Simulation summary

Formula; Symmetry; Case; Theory; Remark; Principal ³¹P hyperfine value (smallest in size) [MHz]; Principal ³¹P hyperfine value (middle in size) [MHz]; Principal ³¹P hyperfine value (largest in size) [MHz]
zinc-blende InP; F-43m; In on P's site, charge +2, spin 1, about C3v symmetry, nucleus: P with 4 In at 2.54 to 2.59 Å, 3.99 Å from the atom with the most spin, mean of 3 alike; HSE06; "the ground state is unsure; the isotropic part lacks core polarization"; 14.0; 15.5; 39.8
hafnon (HfSiO4); -; Y–P defect pair (Y_Hf–P_Si), charge +1, spin 1/2, about Cs symmetry, nucleus: P with 4 O at 1.53 to 1.54 Å, part of the defect, 5.28 Å from the atom with the most spin; HSE06; the isotropic part lacks core polarization; -0.17; -0.18; 0.30
3C-SiC; F-43m; P on Si's site next to a vacancy of C, 3C polytype, charge +2, spin 1/2, about C3v symmetry, nucleus: P with 3 C at 1.82 Å, part of the defect and with the most spin; HSE06; the isotropic part lacks core polarization; 886; 886; 1313